Simulation summary

formula	symmetry	method	remark	result
AlIr₂ScLa	I4̄m2, No. 119	r²SCAN	-	PDOS(EF) of lanthanum 5d orbitals per eV per atom of La 0.63; PDOS(EF) of lanthanum 4f orbitals per eV per atom of La 0.088; PDOS(EF) of scandium 3d orbitals per eV per atom of Sc 0.55; PDOS(EF) of iridium 5d orbitals per eV per atom of Ir 0.35; PDOS(EF) of aluminum 3p orbitals per eV per atom of Al 0.43
Hf4AuAlN2	P-6m2	r²SCAN	-	average Bader volume per Hf atom 13.8 Å^3; average Bader volume per Au atom 24.9 Å^3; average Bader volume per Al atom 22.2 Å^3; average Bader volume per N atom 11.9 Å^3
PtPd₂Rh	P4/mmm, No. 123	r²SCAN	-	average Bader volume per Rh atom 14.5 Å^3; average Bader volume per Pd atom 14.2 Å^3; average Bader volume per Pt atom 16.4 Å^3
ZnGa2O4	Imma	r²SCAN	-	elastic constant C44 120 GPa; elastic constant C55 110 GPa; elastic constant C66 57.9 GPa
CuPt₂Nb	P4/mmm, No. 123	r²SCAN	-	Drude plasma frequency 6.07 eV; √⟨v_F²⟩ 5.81 ×10⁵ m/s; product of resistivity and mean free path 8.32 ×10⁻¹⁶ Ω m²; smallest intraband plasma frequency 5.30 eV; ħω_p (max) 6.42 eV; ρλ along the most favorable axis 7.47 ×10⁻¹⁶ Ω m²
Ba3La2(CO3)5F2	C2/m	r²SCAN	-	valence-band separation Ev1 − Ev2 0.07 eV
Ni3Sb4O6F6	I-43m	r²SCAN	-	Neel temperature 167 K; mean-field transition temperature TMF 270 K; TCW -297 K; magnon energy bandwidth 74 meV; largest spin-wave velocity 26 km s⁻¹
WNiLa₃O₆S₃	P6₃/m, No. 176	r²SCAN	-	μ0M 0.055 T; spin polarization P at the Fermi energy 100 %
ZnK₄As₂	R3̄m, No. 166	r²SCAN+rVV10	-	incompressibility 18 GPa
ScKGeTe₃	P2₁/m, No. 11	r²SCAN+rVV10	-	3p orbital population per K atom (occupied states) 6.0; centroid of the occupied K 3p PDOS (E_VBM = 0) -14.39 eV; 3d orbital population per Sc atom (occupied states) 1.7; centroid of the occupied Sc 3d PDOS (E_VBM = 0) -2.19 eV; 4s orbital population per Ge atom (occupied states) 1.7; centroid of the occupied Ge 4s PDOS (E_VBM = 0) -7.77 eV
AlIr₄Y₂Si₃	P4̄m2, No. 115	r²SCAN	metallic, and in good metals electrons carry most of the heat	B/G ratio 3.24; longitudinal sound velocity vL 5.01 km s⁻¹; shear sound velocity 2.34 km s⁻¹; mean sound velocity vm 2.64 km s⁻¹; θD 307 K; κL,min 0.82 W/m·K
Cu₄Y₈SrBa₃O₂₀	Pm, No. 6	r²SCAN	-	shear modulus 68.6 GPa; Young's modulus (Y) 176 GPa; ν 0.28; D_calc 6.07 g/cc; modulus of hydrostatic compression 131 GPa; universal anisotropy index A^U 0.43
Sr2Mn2OSe2F2	I4/mmm	r²SCAN	-	pressure coefficient of the band gap dE_g/dP -50.4 meV/GPa; theoretical slope of Eg versus the natural logarithm of volume 3.29 eV; theoretical direct band gap deformation potential ∂Eg,dir/∂ln V 2.79 eV; logarithmic derivative of the magnetic moment with respect to volume 0.13; modulus of hydrostatic compression 65.3 GPa
Pt₂MnHf	P4/mmm, No. 123	r²SCAN	-	average Bader volume per Hf atom 12.1 Å^3; average Bader volume per Mn atom 11.3 Å^3; average Bader volume per Pt atom 20.5 Å^3
GdPdTl	P-62m	r²SCAN	-	theoretical band gap with SOC 0.00 eV
NbPdCa₂O₆	P2₁/m, No. 11	r²SCAN	-	mean Pd spin magnetic moment including the spin polarization it induces 0.86 Bohr magnetons
FrSmO2	R-3m	r²SCAN	4f levels left out	theoretical minimum vertical gap between the valence and conduction bands 3.03 eV; theoretical band gap with SOC 2.86 eV; theoretical min. direct gap (incl. SOC) 2.94 eV
Ta₁₆Cu₉O₄₈	Fmmm, No. 69	r²SCAN+U	-	theoretical band gap Eg of the nonmetallic spin channel 2.70 eV
NaI2	C2/c	r²SCAN+rVV10	-	absorption cross section per unit volume of a small sphere in water from 400 to 700 nm 43 μm²/μm³; absorption cross section per unit volume of a small sphere in water from 700 to 1350 nm 8.7 μm²/μm³
CrGaTl₂F₆	Pmmn, No. 59	r²SCAN+U	-	average Bader volume per Tl atom 29.8 Å^3; average Bader volume per Ga atom 20.6 Å^3; average Bader volume per Cr atom 7.5 Å^3; average Bader volume per F atom 14.0 Å^3
Mn₂PbRbCl₈	P3̄, No. 147	r²SCAN+U+rVV10 shifted to the HSE06 gap	-	long-wavelength refractive index 2.50; clamped-ion dielectric permittivity ε(∞) 6.24; refractive index at a wavelength of 589 nm 1.75; static electronic birefringence 0.405; birefringence Δn at 589 nm 0.281; absorption threshold for vertical transitions at α = 1 μm⁻¹ 0.77 eV
WO(SO4)2	P21/c	r²SCAN+rVV10	-	elastic constant C44 21.8 GPa; elastic constant C55 15.8 GPa; elastic constant C66 14.4 GPa; elastic constant C15 0.8 GPa; elastic constant C25 2.6 GPa; elastic constant C35 -8.2 GPa
GaNi₃Ta₂	P6₃/mmc, No. 194	r²SCAN	-	interband ε2 averaged over 800–2500 nm 49
Ti3MnCu2Al3	P-62m	r²SCAN	-	imaginary part of the interband dielectric function at 0.5 eV 35; imaginary part of the interband dielectric function at 0.75 eV 27; imaginary part of the interband dielectric function at 1 eV 29; imaginary part of the interband dielectric function at 1.25 eV 31; imaginary part of the interband dielectric function at 1.5 eV 33; imaginary part of the interband dielectric function at 2 eV 27